Computed values

1. gaseous SnF(hmds), name: (bis(trimethylsilyl)amido)fluorotin: binary-encounter-Bethe (BEB) theory on G0W0 levels//ωB97X-D3(BJ) (remark: not checked against measurements) total electron-impact ionization cross section Q_ion(70 eV) 33.1 Å², total electron-impact ionization cross section Q_ion(100 eV) 31.9 Å², total electron-impact ionization cross section Q_ion(200 eV) 24.9 Å², total electron-impact ionization cross section Q_ion(500 eV) 14.4 Å², total electron-impact ionization cross section Q_ion(1000 eV) 8.70 Å²
2. N(CH3)2-precovered (3.9 nm⁻²), Si-terminated NbSi2(10-12) with adsorbed SiH2Cl2, slab area 1.53 × 10⁻¹⁴ cm² per cell: RPBE//rev-vdW-DF2 (remark: a rough estimate, and no saddle; the path's top lies elsewhere) penetration energy of the molecule through the preadsorbed layer vs. gas phase 1.70 eV
3. hydroxylated m-ZrO2(-111), OH_br density = 4.5 nm⁻² (br = bridging), reaction O-H* + SiH2Cl2 → O-SiH2Cl* + HCl (first ligand exchange), slab model with a 1.33 nm² lateral cell: HSE06-D3(BJ)//r²SCAN+rVV10 (remark: not checked against measurements) adsorption energy before reaction, E(adsorbed) − E(separated) -2.18 eV, reaction energy ΔE, separated reactants → separated products -1.35 eV
4. a-In-Ga-Zn-O (In:Ga:Zn = 3:1:1) containing an H_i defect, 168-atom supercell, sample 2: r²SCAN + transition-state theory (remark: a learned potential made the glass; the activation energy is too high, to judge by measurements) common logarithm of the defect's diffusion coefficient in cm² s⁻¹, charge state +1, 100 °C -17.5, common logarithm of the defect's diffusion coefficient in cm² s⁻¹, charge state +1, 200 °C -14.0, common logarithm of the defect's diffusion coefficient in cm² s⁻¹, charge state +1, 300 °C -11.9, common logarithm of the defect's diffusion coefficient in cm² s⁻¹, charge state +1, 400 °C -10.4
5. the reaction AlClI3* → AlClI2* + I* on Al/Cu-terminated θ-CuAl2(101): rev-vdW-DF2 (remark: this method missed its lab check) barrier height from the adsorbed reactant to the transition state 0.29 eV
6. heavily Te-doped GaAlAs2 (P-4m2) with 3.12% substitution on the As sublattice (6.8×10²⁰ cm⁻³), ordered alloy, periodically repeated neutral dopants, lattice constants fixed at the undoped r2SCAN values, no SOC: LAK on r²SCAN geometries (remark: the same calculation in HSE06 missed its lab check) calculated ΔEg (undoped host, same electron density, jellium background) -0.003 eV
7. AgCl(100), reaction Ag(DME)* + Cl* → Ag vacancy + AgCl(DME)(g) (DME = 1,2-dimethoxyethane) at a top Ag atom (originally bonded to 4 Cl), 1.81 nm² cell: ωB97M-V//r²SCAN+rVV10 (remark: not checked against measurements; the whole slab distorted, so it may not be the real surface) energy to desorb the etch product 2.87 eV
8. amorphous In-Ga-Zn oxide (In:Ga:Zn = 2:1:3), O atom (neighbours Zn at 1.92 Å (which has 4 O), Zn at 2.02 Å (4 O), In at 2.16 Å (5 O), Zn at 2.16 Å (4 O); 2.25 Å from the defect) at an O vacancy (charge 0; the missing O was bonded to 3 In and 1 Zn; nearest metals In at 1.9 Å, Zn at 2.3 Å, In at 2.4 Å, In at 2.5 Å and Zn at 2.8 Å), 1 eV broadening, energy scale calibrated to ZnO's measured peak: LAK with a full core hole on r²SCAN geometries (remark: not checked against measurements; a learned potential made the glass; it may ionize in a larger cell) oxygen K-edge photoabsorption cross section at peak 1 of 3 0.83 Mb, maximum cross-section σ_max of O K-edge absorption peak 2 of 3 0.76 Mb, photoabsorption cross-section σ at the 3rd of 3 O K-edge peaks 0.95 Mb
9. β-Si3N4(0001) with 6.0 NH2 and 6.0 NH per nm², band of the Si-N stretch of NH2 bonded to Si (3 modes per cell) at the reacting site before the step N-H* + RuCp2 → N-Ru(C5H5)* + CpH, 1.5 nm² cell: rev-vdW-DF2 (remark: such values missed their lab check in r2SCAN+rVV10) intensity-weighted mean harmonic frequency 810 cm⁻¹
10. the aqueous cleavage of the Mo-O bond of MoO2(OH)-OMoO2OH (a cluster model of MoO3) by H3PO4, no further explicit waters, etchant at 1 mol/L, an alternative to the lowest path found, a path on which the metal first binds the new group: r²SCAN-D4/SMD//B3LYP-D4 (remark: this method missed its lab check; the metal has fewer neighbors than in many solids, so may react far more easily than its film; the metal may hold too few waters; ωB97M-V's barriers on metals are below measured ones; forms with a further bridge, which can be much lower, were left out) Δ‡G at 25 °C (greatest increase from the reactants or any preceding local minimum) 35.4 kJ mol⁻¹
11. molybdenite (MoS2) (P63/mmc), substitutional O impurity at the S site neighboring a substitutional Ti impurity at the Mo site, 2H polytype, at the measured lattice, charge -2, atom: O with 1 Ti at 2.02 Å and 2 Mo at 2.06 Å, part of the defect: r2SCAN O Bader charge q (ground state) -1.09 e
12. bare Ta(110) substrate, ordered monolayer of the carboxylic acid C8H8O2 (R-COOH → RCOO* + ½ H2, R = benzyl), grafting density 3.72 molecules/nm², 2 per simulation cell: r²SCAN+rVV10 on rev-vdW-DF2 geometries (remark: this kind of calculation missed its lab check; such changes were mostly too negative; a carboxylate has bent over, and binds through its carbon too) work function shift relative to the uncoated surface -1.27 eV
13. fluorinated m-HfO2(-111) slab with 18.3 F atoms per nm² of surface, intact adsorbed MeSH, coverage = 0.76/nm2: r²SCAN on r²SCAN+rVV10 geometries (remark: the surface is metastable, as it has a lower form; a bond of the surface opens) adsorbate-induced vacuum level shift relative to the adsorbate-free surface -0.52 eV
14. Mg at the Σ7 (321)[-111] symmetric tilt grain boundary in fcc Cu, substituting for Cu, 1.05 solute atoms per nm²: PBEsol + Landauer transport (remark: the same calculation in r2SCAN missed its lab check on pure metals' clean boundaries; may not be converged) increase in resistance-area product over the clean boundary -0.015 fΩ m², specific resistance 0.140 fΩ m², mean electron reflectance 13.8 %, area-normalized Landauer conductance 0.9875 ×10¹⁵ S/m²
15. quartz (SiO2) (P3221), substitutional N impurity at the O site neighboring a substitutional N impurity at the O site, lowest-energy configuration for each charge state: HSE06 (remark: the supercell may bias an open shell's anisotropy; depends on the cell's size; not checked against measurements) slope of defect formation energy vs. (001) biaxial tensile strain, charge state +1, Fermi level at VBM 176 meV/%, dE_f/dε for uniaxial stress ∥ [100] (ε > 0 in tension, q = +1, EF = E_VBM, min. over orientations) 13 meV/%, maximum strain derivative of the defect formation energy over orientations, uniaxial tension along [100], charge state +1, Fermi level at the VBM 171 meV/%
16. Ge_Ga near the Si3N4/GaN heterointerface on the polar faces, at a depth of 3.2 Å in GaN, measured from interface 1 between its Ga face (0001) and Si3N4: TASK (remark: one site in one model; shallow levels aren't counted) preferred charge state in the p-type limit (Fermi level at the GaN VBM) 1 e, equilibrium charge state with EF at the conduction band edge of GaN -1 e
17. the reaction Si2H6* → SiH3SiH2* + H* on Si-terminated C54-TiSi2(111) precovered with 1.7 C6H6 per nm², 1.82 nm² cell: harmonic transition-state theory on RPBE//rev-vdW-DF2 (remark: an adsorbed state may be short-lived; it may split as it lands; the reactant is unbound in this method, so this means little) log10 k_fwd (s⁻¹) at 200 °C 12.2, log10 k_fwd (s⁻¹) at 300 °C 12.3, log10 k_fwd (s⁻¹) at 400 °C 12.4
18. Al2SbAs (P-4m2), interstitial Pd, an ordered alloy: r²SCAN+rVV10 QTAIM charge of the Pd atom with the defect in the +1 charge state -0.51 e, QTAIM charge of the Pd atom with the defect in the 0 charge state -0.83 e
19. ZB InP, substitutional Sb impurity at the In site, N↑ − N↓ equivalent to 0 μB at q = +2 and 1 μB at q = +1: HSE06 (remark: such values missed their lab check) emission linewidth at 0 K for hole capture by the +1 charge state 0.19 eV
20. gaseous Nb(tBu)F4, name: (tert-butyl)tetrafluoroniobium: ωB97X-D3(BJ) ∠(F–Nb–F)_max 178 degrees
21. SiH4* + Cl* → SiH3* + HCl* at the Si-terminated (10-12) facet of TaSi2 with 9.2 Cl per nm² already preadsorbed, slab area 1.53 × 10⁻¹⁴ cm² per cell: r²SCAN+rVV10//rev-vdW-DF2 (remark: the same calculation in rev-vdW-DF2 missed its lab check on clean surfaces' barriers; the surface itself rearranges; the layer rearranges into a higher form than its reference, and a lower one may exist; the layer has a lower arrangement that the search missed; the barrier may be too high, as the path starts above the reactants' lowest state; may include a further rebuilding of the surface; the layer is metastable; only an estimate, as no saddle converged) reverse activation barrier from the separately adsorbed products 2.93 eV
22. CeO2 (Fm-3m), cleavage on the (110) plane, fluorite-type structure: r2SCAN (remark: this method missed its lab check; may depend on the slab's thickness; leaves out plastic flow and lattice trapping) mode I critical stress intensity factor from the Griffith criterion, minimized over crack-front directions 0.68 MPa m^0.5, mode I critical stress intensity factor from the Griffith criterion, maximized over crack-front directions 0.73 MPa m^0.5
23. polar orthorhombic (Pca21) Hf0.5Zr0.5O2 with Ge on 3.12% of the cation sites and Ce on 3.12% of the cation sites, stress-free, one Hf15Zr15GeCeO64 SQS, monodomain, 1 = long axis, 3 = polarization direction with fluorite as the nonpolar reference: LDA (remark: not checked against measurements) e33 -1.71 C/m2, e31 -1.34 C/m2, e32 -1.57 C/m2, e15 -0.16 C/m2, e24 0.78 C/m2
24. HF-induced splitting of SiH2(GeH3)-OH (SiGe model cluster) at its Si–O bond under aqueous conditions, extra explicit waters: 3, etchant: 1 M, mechanism: associative: B3LYP-D4/C-PCM (remark: this method missed its lab check) free energy rise between the two structures that determine the ωB97M-V barrier (25 °C) 63.8 kJ mol⁻¹